Crystal; System; Theory; Q_Bader(Sn), mean [e]; Q_Bader(Zr), mean [e]; Q_Bader(O), mean [e]
tetragonal (P42/nmc) ZrO2 with Sn on 6.25% of the cation sites; clamped to the polar phase's (111) plane at -2% biaxial strain, in its own lowest orientation, one quasi-random Zr30Sn2O64 cell; r²SCAN+rVV10; 2.59; 2.69; -1.34